According to r²SCANh, zinc-blende InP [F-43m] has a net magnetic moment of 0.00 μB/atom.